Computed values

Rh5NiCo2 [I4/mmm, #139]; r2SCAN meta-GGA; net magnetization 1.1 μB/atom
InMg2N [Cmcm, #63]; r2SCAN meta-GGA; ⟨ε2^inter⟩ (800–2500 nm) 17
Fe3Br8 [C2/m, #12]; r2SCAN+U+rVV10; effective mass of electrons 21.00 m_e
TiInPdTe3 [P21/m, #11]; r2SCAN+rVV10; DOS(EF) 0.41 per eV per atom
OsBr2Cl8 [C2/m, #12]; r2SCAN+rVV10; magnitude of the Os spin magnetic moment with spin-orbit coupling 1.35 μ_B
CuY3S2 [Immm, #71]; r2SCAN meta-GGA; net magnetization 0.1 μB/atom
ordered Ba0.5Sr0.5Ag [Fm-3m, #225]; r2SCAN meta-GGA; Ba 5d PDOS at EF (states/eV/Ba atom) 1.37; Sr 4d PDOS at EF (states/eV/Sr atom) 0.78; Ag 4d PDOS at EF (states/eV/Ag atom) 0.032
AlZnRh2Ca2 [Ibam, #72]; r2SCAN meta-GGA; calculated bandgap 0.0 eV
Ru2FeV [P4/mmm, #123]; r2SCAN meta-GGA; largest sphere-integrated spin magnetisation 3.39 μ_B
MoW2Te4Se2 [P-6m2, #187]; r2SCAN+rVV10; 5p-projected electron count per Te site in the occupied bands 4.1; occupied Te 5p band center relative to the valence band maximum -3.28 eV; 4p-projected electron count per Se site in the occupied bands 4.2; occupied Se 4p band center relative to the valence band maximum -3.83 eV
Cu2BiS3 [Fdd2, #43]; r2SCAN meta-GGA; avg. Bader charge (Bi) 1.24 e; avg. Bader charge (Cu) 0.59 e; avg. Bader charge (S) -0.81 e
H2SeBr6 [C2/c, #15]; r2SCAN+rVV10; atomic volume 27 Å³ per atom